Computed values

According to DFT (r2SCAN), C on O's site next to N on O's site in monoclinic HfO2 (P21/c) (charge +3, on the O site with 3 Hf at 2.04 to 2.14 Å, atom: Hf with 5 O at 2.00 to 2.11 Å, 1 N at 2.33 Å and 1 C at 2.47 Å, 2.3 Å from the defect) has a Bader charge of Hf (ground state) of 2.57 e and a change in the Bader charge of Hf (from the perfect crystal) of -0.08 e.